Simulation summary

formula & system & theory & remark & result \\
\hline
H-saturated Si(100)-2×1 (two H per dimer, one on each Si) & band of the scissor of CH2 bonded to C and N (mixed with the antisymmetric deformation of CH3 bonded to C; one mode per cell) at the reacting site after the step Si-H* + Hf(NEtMe)4 → Si-NEtMe* + HfH(NEtMe)3, cell area 1.2 nm² & DFT-PBEsol & not checked against measurements; the product may have lower forms; rough, from few k-points & infrared intensity (per cell, summed over both in-plane directions) 23 km/mol \\
α-cristobalite SiO₂(101) slab bearing 4.9 single silanols (≡Si-OH) per square nanometer of surface & band of the antisymmetric deformation of CH3 bonded to Si (2 modes per cell) at the reacting site after the step O-H* + SiMe2(NMe2)2 → O-SiMe(NMe2)2* + CH4, cell area 1.6 nm² & DFT-PBEsol & not checked against measurements; the product may have lower forms & infrared intensity (per cell, field normal to the surface) 4.3 km/mol \\
hydroxylated α-Al2O3(0001), with 15.3 bridging OH per nm² & band of the bend of OH bonded to two Al (mixed with the Mo-O stretch of O bonded to Al and Mo; the 2nd highest in wavenumber of 5 such; one mode per cell) at the reacting site after the step O-H* + MoCl5 → O-MoCl4* + HCl, 1.4 nm² cell & rev-vdW-DF2 & not checked against measurements; the product may have lower forms & infrared intensity (per cell, field normal to the surface) 30 km/mol \\
β-Si₃N₄(0001) with 6.0 NH₂/nm² and 6.0 NH/nm² & band of the antisymmetric deformation of CH3 bonded to N (12 modes per cell) at the reacting site after the step N-H* + Hf(NMe2)4 → N-Hf(NMe2)3* + HNMe2, cell area 1.5 nm² & DFT-PBEsol & not checked against measurements; the product may have lower forms; rough, from few k-points & infrared intensity (per cell, summed over both in-plane directions) 100 km/mol \\